DFT results

compound; symmetry; case; functional; CBM effective mass [m0]
Bi2Te3; R3m; free-standing 2D crystal, 1-layer slab; r²SCAN+D4; 0.10
Sn2Sr3Ba3Te8; Pm; -; r2SCAN meta-GGA; 0.59
GeI2; P63mc; -; rVV10; 0.28
Mo2SeTe3; Cm; free-standing 2D crystal, 2-layer slab; r²SCAN+rVV10; 0.67